Calculated properties

[PBEsol] non-crystalline Ru₅₄Al₃₆O₁₀, rapidly cooled from the liquid state (remark: its elements have begun to separate, so it may depend on the cell's size; a learned potential made the glass): shortest distance from O to the nearest O = 2.31 Å, shortest distance from O to the nearest Al = 1.72 Å, shortest distance from O to the nearest Ru = 2.16 Å, shortest distance from Al to the nearest Al = 2.51 Å, shortest distance from Al to the nearest Ru = 2.35 Å, shortest distance from Ru to the nearest Ru = 2.32 Å